{"compound": "Sn3O4", "space_group": "Pbam", "method": "DFT (PBEsol)", "shear modulus (Hill average) [GPa]": 23.96, "Young's modulus (Hill average) [GPa]": 60.35, "Poisson's ratio (Hill average)": 0.260, "longitudinal speed of sound in a polycrystal [km/s]": 3.423, "transverse speed of sound in a polycrystal [km/s]": 1.951}
{"compound": "ordered In₀.₅Ga₁.₅Se₂Te", "space_group": "Cm, monoclinic", "method": "PET-OMAD-S+D3(BJ) (machine-learned potential)", "shear modulus (Hill average) [GPa]": 20.99, "Young's modulus (Hill average) [GPa]": 52.51, "Poisson's ratio (Hill average)": 0.251, "longitudinal speed of sound in a polycrystal [km/s]": 3.320, "transverse speed of sound in a polycrystal [km/s]": 1.915, "elastic Debye temperature [K]": 213.8}
{"compound": "AlW₄Mo₅", "space_group": "P4/mmm, tetragonal", "method": "PET-OMAD-S (machine-learned potential)", "shear modulus (Hill average) [GPa]": 95.70, "Young's modulus (Hill average) [GPa]": 254.5, "elastic constant C11 [GPa]": 385.0, "elastic constant C12 [GPa]": 192.1, "elastic constant C13 [GPa]": 187.2, "elastic constant C33 [GPa]": 342.0}
{"compound": "Ta₄Pd₃Pt", "space_group": "Fmm2, orthorhombic", "method": "MACE-MPA-0 (machine-learned potential)", "shear modulus (Hill average) [GPa]": 43.26, "Young's modulus (Hill average) [GPa]": 121.4, "Poisson's ratio (Hill average)": 0.404, "longitudinal speed of sound in a polycrystal [km/s]": 4.119, "transverse speed of sound in a polycrystal [km/s]": 1.655, "elastic Debye temperature [K]": 220.2}
{"compound": "Nb₅Al₂C₂N", "space_group": "R3̄m, rhombohedral", "method": "PET-OMat-S (machine-learned potential)", "shear modulus (Hill average) [GPa]": 105.9, "Young's modulus (Hill average) [GPa]": 266.2, "elastic constant C11 [GPa]": 294.3, "elastic constant C12 [GPa]": 90.84, "elastic constant C13 [GPa]": 145.5, "elastic constant C33 [GPa]": 302.2}
{"compound": "ordered NaTaSe₁.₅S₀.₅", "space_group": "P3m1, trigonal", "method": "PET-OMat-S (machine-learned potential)", "shear modulus (Hill average) [GPa]": 41.08, "Young's modulus (Hill average) [GPa]": 102.7, "elastic constant C11 [GPa]": 140.4, "elastic constant C12 [GPa]": 52.64, "elastic constant C13 [GPa]": 31.71, "elastic constant C33 [GPa]": 112.8}
{"compound": "FePd₄Pt₄", "space_group": "C2/m, monoclinic", "method": "PET-OMat-S (machine-learned potential)", "shear modulus (Hill average) [GPa]": 61.20, "Young's modulus (Hill average) [GPa]": 159.9, "Poisson's ratio (Hill average)": 0.307, "longitudinal speed of sound in a polycrystal [km/s]": 3.772, "transverse speed of sound in a polycrystal [km/s]": 1.992, "elastic Debye temperature [K]": 268.3}
{"compound": "Al3Se2", "space_group": "R-3m", "method": "MACE-MPA-0 (machine-learned potential)", "shear modulus (Hill average) [GPa]": 23.04, "Young's modulus (Hill average) [GPa]": 59.42, "elastic constant C11 [GPa]": 77.97, "elastic constant C12 [GPa]": 22.66, "elastic constant C13 [GPa]": 34.67, "elastic constant C33 [GPa]": 87.56}
{"compound": "BaCa3O4", "space_group": "Cmmm", "method": "DFT (r2SCAN)", "shear modulus (Hill average) [GPa]": 60.66, "Young's modulus (Hill average) [GPa]": 151.7, "Poisson's ratio (Hill average)": 0.250, "longitudinal speed of sound in a polycrystal [km/s]": 6.554, "transverse speed of sound in a polycrystal [km/s]": 3.784}
{"compound": "VNi₇", "space_group": "P6̄m2, hexagonal", "method": "MEAM (force field)", "shear modulus (Hill average) [GPa]": 84.99, "Young's modulus (Hill average) [GPa]": 220.7, "elastic constant C11 [GPa]": 303.1, "elastic constant C12 [GPa]": 134.0, "elastic constant C13 [GPa]": 111.0, "elastic constant C33 [GPa]": 325.6}
{"compound": "PdAgZnGa", "space_group": "F4̄3m, cubic", "method": "PET-OMat-S (machine-learned potential)", "shear modulus (Hill average) [GPa]": 24.54, "Young's modulus (Hill average) [GPa]": 68.42, "elastic constant C11 [GPa]": 118.2, "elastic constant C12 [GPa]": 102.1, "elastic constant C44 [GPa]": 49.48, "Poisson's ratio (Hill average)": 0.394}
{"compound": "ordered AlP₀.₂₅As₀.₂₅Sb₀.₅", "space_group": "I4̄2m, tetragonal", "method": "PET-OMat-S (machine-learned potential)", "shear modulus (Hill average) [GPa]": 32.22, "Young's modulus (Hill average) [GPa]": 81.80, "elastic constant C11 [GPa]": 91.26, "elastic constant C12 [GPa]": 43.28, "elastic constant C13 [GPa]": 45.44, "elastic constant C33 [GPa]": 82.12}
{"compound": "Cr₄ZnGa", "space_group": "P4/nmm, tetragonal", "method": "PET-OMat-S (machine-learned potential)", "remark": "not the ground state", "shear modulus (Hill average) [GPa]": 71.21, "Young's modulus (Hill average) [GPa]": 163.6, "elastic constant C11 [GPa]": 161.8, "elastic constant C12 [GPa]": 25.98, "elastic constant C13 [GPa]": 43.48, "elastic constant C33 [GPa]": 148.7}
{"compound": "Hf₃Ir₅", "space_group": "Pbam, orthorhombic", "method": "DFT (PBEsol)", "shear modulus (Hill average) [GPa]": 113.5, "Young's modulus (Hill average) [GPa]": 296.5, "Poisson's ratio (Hill average)": 0.307, "longitudinal speed of sound in a polycrystal [km/s]": 4.593, "transverse speed of sound in a polycrystal [km/s]": 2.425, "elastic Debye temperature [K]": 319.7}
{"compound": "SrZnAsH", "space_group": "R3̄m, rhombohedral", "method": "MACE-MPA-0 (machine-learned potential)", "shear modulus (Hill average) [GPa]": 36.55, "Young's modulus (Hill average) [GPa]": 88.57, "elastic constant C11 [GPa]": 99.47, "elastic constant C12 [GPa]": 30.13, "elastic constant C13 [GPa]": 25.31, "elastic constant C33 [GPa]": 100.1}
{"compound": "C4H5BrIN3", "space_group": "P-1", "method": "rVV10", "shear modulus (Hill average) [GPa]": 5.91, "Young's modulus (Hill average) [GPa]": 15.62, "Poisson's ratio (Hill average)": 0.322}